Computed values

cubic gallium arsenide, Si-Si pair (Si_As–Si_As), charge 0, atom: As with 4 Ga at 2.43 to 2.47 Å, 4.0 Å from the defect by r²SCAN ΔSCF (remark: such values missed their lab check; the ground state's spin is unsure; one k-point can split like atoms by about 0.3 eV; less sure, as charge may have moved towards the hole) => ΔEB(As 3d) relative to the perfect crystal -0.23 eV, final-state contribution to the As 3d core-level shift relative to the perfect crystal -0.05 eV